interstitial O near the interface of Al2O3 on 4H-SiC(0001), 5.2 Å into the amorphous Al2O3 from interface 2, the C face, (000-1), of 4H-SiC against Al2O3, bonded to 2 Al at charge 0, bonded to 3 Al at charge -2 / HSE06 (remark: one site in one model; the defect moves or rebonds away from this site; its depth differs with its charge; this method missed its lab check) / effective correlation energy U (charge -1) -1.36 eV
the reaction Al(acac)(CH3)2* → Al(CH3)2* + acac* on Mo(111), acac: acetylacetonate / harmonic transition-state theory on r2SCAN+rVV10//rev-vdW-DF2 (remark: the same calculation in rev-vdW-DF2 missed its lab check on barriers) / log10 of the forward rate constant in s⁻¹ (200 °C) 6.0 / log10 of the forward rate constant in s⁻¹ (300 °C) 7.2 / log10 of the forward rate constant in s⁻¹ (400 °C) 8.1 / log10 of the backward rate constant in s⁻¹ (300 °C, per site at unit coverages) 6.5
a free-standing (101) film of 6 cation layers cut from anatase (I41/amd) TiO2, 2×1 cell, bare, doped with 2 Lu for Ti and 1 O vacancy per 39 Å² cell, dopants in the middle layers / one-shot HSE06 on r2SCAN+rVV10 orbitals and geometries (remark: not checked against measurements; one-shot gaps come out too wide in this compound; the k-mesh can miss a band edge; 4f levels left out) / electron affinity (face with the higher vacuum level) 4.36 eV / electron affinity (face with the lower vacuum level) 3.87 eV / theoretical band gap (counting any surface states) 4.06 eV
CH2C(CH)CH2 adsorbed on Al/Cu-terminated η2-CuAl(001) (axes b < c < a) / r2SCAN+rVV10//rev-vdW-DF2 (remark: the same calculation in rev-vdW-DF2 missed its lab check) / formation energy (against CH4(g) and H2(g)) 3.88 eV
quartz (SiO₂) (P3₂21), Si-site Mg paired with O-site S (MgSi–SO), charge +1, spin 1/2, about C1 symmetry, nucleus: Si with 3 O at 1.59 to 1.61 Å and 1 S at 2.32 Å, 2.32 Å from the atom with the most spin / r2SCAN on HSE06 geometries (remark: this charge is never the stable one; the isotropic part lacks core polarization) / isotropic ²⁹Si hyperfine coupling a 19.7 MHz / axial ²⁹Si hyperfine coupling b (A∥ = a + 2b) -1.01 MHz
bare Pt(111), reaction TaCl5 → TaCl4* + Cl* (dissociative adsorption), 1.07 nm² cell / rev-vdW-DF2//r2SCAN+rVV10 (remark: not checked against measurements; its electronic state is in doubt) / adsorption energy before reaction (negative if bound) -1.71 eV / reaction energy (from the separated reactants to the product) -1.97 eV
elementary step SiH₃CH₃* → SiH₂CH₃* + H* on the Si-precovered (7.6 per nm²) Si-terminated IrSi(011) surface, axes b < a < c, 1.57 nm² of surface per periodic cell / rev-vdW-DF2 (remark: this method missed its lab check on clean surfaces' barriers) / activation barrier from the adsorbed reactant 0.23 eV / reverse activation barrier from the separately adsorbed products 1.12 eV / energy of the transition state relative to the gas-phase reactant -0.17 eV
vacant O site near the interface of SiO₂ on both polar faces of GaN, 5.5 Å into the amorphous SiO2 from interface 2, the N face, (000-1), of GaN against SiO2, total charge 0, reaction: Si-Si + H2 → Si-H + H-Si / RPBE (remark: one path at one site in one model; may include a change elsewhere in the stack; not checked against measurements) / forward barrier 1.72 eV / reverse barrier 3.03 eV / reaction energy (final less initial state) -1.30 eV
Ga-site-doped GaP (F-43m) with 7.7×10²⁰ Cd atoms per cm³ (3.12% of that sublattice), periodically repeated neutral dopants, lattice constants fixed at the undoped r2SCAN values, no SOC / LAK on r2SCAN geometries (remark: not checked against measurements) / Fermi level below the valence band edge (undoped host with as many holes in jellium) 0.207 eV
hydroxylated monoclinic HfO₂(1̄11) with terminal and bridging OH densities of 2.3 and 2.3 nm⁻² respectively, band of the Hf-O stretch of O bonded to Hf and Mo (mixed with the antisymmetric Hf-O stretch of O bonded to three Hf and Mo; the higher in wavenumber of 2 such; 2 modes per cell) at the reacting site after the step O-H* + O-MoO2Cl* → (O)2MoO2* + HCl (earlier: MoO2Cl2 binds at O-H and loses Cl as HCl), cell covering 1.3 square nanometres / r2SCAN+rVV10 (remark: other bonds also changed, which the equation doesn't show; the product may have lower forms) / mean length of the stretching bonds 2.089 Å / Cartesian force constant between the bond's two atoms (along the bond) 6.5 eV/Å²
SiI₃N(CH₃)₂* on TiSi₂(131) (C54 phase, Si/Ti termination, cell with a < b < c) / rev-vdW-DF2 (remark: this method missed its lab check on binding energies; an adsorbed state has a lower form, perhaps behind a barrier; some starts fell apart, so it may be short-lived) / harmonic free energy of adsorption at 10 Pa (200 °C) -0.39 eV / harmonic free energy of adsorption at 10 Pa (300 °C) -0.11 eV / harmonic free energy of adsorption at 10 Pa (400 °C) 0.17 eV
clean Si(001)-(2×1) with a top layer of As, neutral Bi atom on Si's site, cell cross-section 2.36 nm² parallel to the surface / RPBE//r2SCAN+rVV10 (remark: r2SCAN+rVV10 missed its lab check; includes a rearrangement of the surface) / segregation energy from the ninth atomic layer to the third atomic layer (under a dimer row) (negative if favourable) 0.33 eV
gas-phase protolysis MoHCp(CO)3 + HI → MoCpI(CO)3 + H2 / PW6B95-D3(BJ)//ωB97X-D3(BJ) (remark: the same calculation in ωB97M-V missed its lab check on transition metals' reaction enthalpies) / reaction enthalpy at 298 K -69.9 kJ/mol
α-Bi₂Te₃, Bi-site Nb (NbBi) / DD-RSH-CAM (remark: a charge may not be stable; this method missed its lab check) / highest stable charge 2 e / lowest stable charge -1 e
HfO₂(1̄11) (monoclinic, fluorinated surface, 18.3 F/nm²), reaction Hf* + 4 F* + 2 H2(g) → Hf vacancy + HfH2F2(g) + 2 HF(g) at a top Hf atom (originally bonded to 6 F; already out on the surface, 6.3 Å from its lattice site), 1.31 nm² supercell with the surface rebuilt / ωB97M-V//r2SCAN+rVV10 (remark: r2SCAN+rVV10 missed its lab check on which materials etch; the surface has many rebuilt forms, and lower ones may exist; the surface is metastable, as it has a lower form) / overall reaction energy per atom removed 6.78 eV
gas-phase ligand exchange between WO(CH₃)₂F₂ and Al(CH₃)₃ to form WO(CH₃)₃F and Al(CH₃)₂F / ωB97X-D3(BJ) / W-C distance (new bond in the first product) 2.09 Å / W-C Mayer bond order (new bond in the first product) 1.07 / Hirshfeld charge on the W in the first product 0.73 e / Al-F distance (new bond in the second product) 1.67 Å / Al-F Mayer bond order (new bond in the second product) 1.06 / Hirshfeld charge on the Al in the second product 0.65 e
NiO(100) at zero adsorbate coverage, etch step *Ni + *OH + HF(g) → *Ni-F + H2O(g) (HF turning OH into H2O; once the site has reacted with 1 HF), simulation cell with a 1.38 nm² cross-section parallel to the surface / r2SCAN+rVV10 (remark: no Hubbard U) / zero-point correction to the adsorption energy before reaction 0.08 eV / zero-point correction to the reaction energy (from the separated reactants to the separated products) 0.05 eV
amorphous In-Ga oxide (In:Ga = 1:2), Ga atom (bonded to 5 O; 3.97 Å from the defect) at an O vacancy (charge +2; the missing O was bonded to 3 Ga; nearest metals Ga at 1.8 Å, Ga at 2.1 Å, Ga at 2.8 Å, In at 3.1 Å and Ga at 3.5 Å) / HSE06 on r2SCAN geometries (remark: such values missed their lab check; a learned potential made the glass) / quadrupole coupling C_Q of ⁷¹Ga -25.2 MHz
Sb-site-doped GaSb (F-43m) with 2.7×10²⁰ C atoms per cm³ (1.56% of that sublattice), neutral dopants in a periodic supercell, lattice constants fixed at the undoped r2SCAN+rVV10 values, without SOC / TASK on r2SCAN geometries (remark: the same calculation in HSE06 missed its lab check) / rise of the absorption edge (undoped host with as many holes in rigid bands) 0.322 eV / optical effective mass (undoped host with as many holes in rigid bands) 0.293 m_e / unscreened plasma energy (undoped host with as many holes in rigid bands) 1.14 eV
WS₂ (5 layers) in stacking configuration AbA→BcB→CaC→AcA→CaC, stacking order: bottom → top, anions: uppercase / optB86b-vdW (remark: not checked against measurements; this method probably binds layers somewhat too strongly) / interlayer binding energy (per interface) 25.26 meV/Å²
wurtzite GaN with Ca on 8.33% of the cation sites and Zr on 8.33% of the cation sites, (0001) film at +2% biaxial strain, one quasi-random Ga40Ca4Zr4N48 cell, uniform polarization reversal through the layered hexagonal structure / r2SCAN (remark: not checked against measurements) / switching barrier 346.7 meV per formula unit / energy of the reversed state relative to the start, with the dopants left in place 10.5 meV per formula unit / spontaneous polarization (half the charge switched along c) 114.3 μC/cm²
attack by two HF(aq) on the SiN_x model cluster Si(NH₂)₂(OH)-N(SiH₃)₂ with rupture of the Si–N bond, associative mechanism, 3 additional explicit waters, preformed etchant complex at 1 mol/L / PBE0-D3(BJ)/SMD//B3LYP-D4 (remark: this method missed its lab check; probably overstates the barrier, as another protonated group would leave first; ωB97M-V's Si-N barriers are far below those from measured etch rates) / Gibbs energy barrier at 25 °C (largest rise from the reactants or any minimum reached first) 70.3 kJ/mol / log10 of the Eyring rate per bond in s⁻¹ (25 °C, 1 mol/L of preassociated etchant) 0.5
the reaction cyclo[CH2CH2CH2CH2CH]* → cyclo[CH2CH2CH2CHCH]* + H* on Hf/N-terminated HfN(100) / harmonic transition-state theory on RPBE//rev-vdW-DF2 / log10 of the forward rate constant in s⁻¹ (200 °C) 2.4 / log10 of the forward rate constant in s⁻¹ (300 °C) 4.3 / log10 of the forward rate constant in s⁻¹ (400 °C) 5.6 / log10 of the backward rate constant in s⁻¹ (300 °C, per site at unit coverages) 5.6
the reaction WOCl4* → WCl4* + O* on Si-terminated tetragonal WSi2(112) precovered with 6.4 Cl per nm², 1.24 nm² cell / optB88-vdW//rev-vdW-DF2 (remark: the same calculation in rev-vdW-DF2 missed its lab check on clean surfaces' barriers; the layer has a lower arrangement that the search missed; the saddle has no imaginary mode on a rigid slab; the surface itself rearranges; the layer rearranges into a higher form than its reference, and a lower one may exist; may include a further rebuilding of the surface; the clean surface was searched harder than the layer; DFT didn't follow the whole path; the saddle is mainly another motion than the bond's breaking; it binds differently on the clean surface) / energy of the transition state less that on the clean surface, both relative to the gas 2.13 eV
α-quartz GeO2 (P3121), N on O's site next to interstitial H, charge +1, C1 symmetry, atom: the defect's N, with 1 H and 2 Ge as neighbours / r2SCAN / single-atom (Einstein) wavenumber (stiffest axis, with all other atoms held) 943 cm-1 / single-atom (Einstein) wavenumber (middle axis, with all other atoms held) 733 cm-1 / single-atom (Einstein) wavenumber (softest axis, with all other atoms held) 372 cm-1
amorphous indium gallium zinc oxide with an atomic ratio of In:Ga:Zn = 1:2:1, O atom (bonded to 1 In and 2 Ga; 3.02 Å from the defect) at an O vacancy holding one H (charge -1; as H on metal; the missing O was bonded to 2 Ga and 1 Zn; nearest metals Ga at 1.4 Å, Ga at 2.1 Å, Zn at 2.6 Å, Ga at 2.9 Å and Ga at 3.1 Å) / r2SCAN (remark: not checked against measurements; a learned potential made the glass; it may ionize in a larger cell; metals trap two of the electrons, and in HSE06 such forms are almost never as stable as charge +1; without the cell's charged background, about 0.2 eV higher per unit of positive charge; with the core hole its sign may differ) / initial-state O 1s binding-energy shift (relative to its element's mean in the defect-free film) -0.33 eV / initial-state O 1s binding-energy shift (relative to the same atom without the defect) -0.11 eV
HfO₂ (orthorhombic, Pca21, polar) with 6.25% of the anions replaced by S, Hf₃₂O₆₀S₄ supercell, zero stress / HSE06 (remark: not checked against measurements) / theoretical band gap (counting any defect levels) 3.99 eV
(2×1)-reconstructed Ge(100) surface with each dimer atom capped by a single F, etch step (*Ge)2(*GeF)GeF + H2O(g) → (*Ge)2GeF(OH) + *GeHF (H2O breaking the Ge-Ge dimer bond), computational cell spanning 1.28 nm² in the surface plane / RPBE//r2SCAN+rVV10 (remark: not checked against measurements) / adsorption energy before reaction (negative if bound) -0.17 eV / reaction energy (from the separated reactants to the product) 0.07 eV
elementary step CF₃CCHC(CF₃)O* → CF₃CCHC(CF₂)O* + F* on the Al/Cu-terminated θ-CuAl₂(101) surface / RPBE//rev-vdW-DF2 / activation barrier from the adsorbed reactant 0.28 eV
Ta replacing Ni at the Σ9 (221) symmetric tilt boundary about [11̄0] in CsCl-type NiAl, most open Ni substitutional site, solute coverage 1/0.74 nm⁻² / r2SCAN (remark: not checked against measurements) / segregation energy from a substitutional site in bulk NiAl (negative if bound) -0.65 eV
gaseous CMe2, name: dimethylcarbon / binary-encounter-Bethe (BEB) theory on G0W0 levels//ωB97X-D3(BJ) (remark: not checked against measurements; a ground state's spin is unsure) / total electron-impact ionization cross section at 70 eV 8.70 Å² / total electron-impact ionization cross section at 100 eV 8.39 Å² / total electron-impact ionization cross section at 200 eV 6.56 Å² / total electron-impact ionization cross section at 500 eV 3.80 Å² / total electron-impact ionization cross section at 1000 eV 2.29 Å²
an isolated pair of neutral Ta and Hg atoms, lowest electronic state found, spin-unrestricted / scalar-relativistic MP2 (remark: unlike r2SCAN's) / net number of unpaired spins (2.4 Å apart) 3 / net number of unpaired spins (2.6 Å apart) 3